Calculated properties

At the r2SCAN level, LiAgBe4 in F-43m shows a crystal density of 4.15 g/cm³, a decomposition energy (negative if stable) of 9 meV per atom, a cohesion energy of 3.32 eV per atom and a DOS at the Fermi level of 0.16 per eV per atom.